{"compound": "gaseous [RhCl(PF3)2]2", "method": "PBE0-D3(BJ)", "minimum Rh-Cl distance from the central atom to a ligand [angstrom]": 2.374, "longest Rh–Cl distance from central atom to ligand [angstrom]": 2.387, "Rh-L bond length (L bound through P) [angstrom]": 2.128, "IAO atomic charge at the Rh center [e]": -0.04, "Bader partial charge on the Rh centre [e]": 0.15, "central atom–central atom distance [angstrom]": 3.018}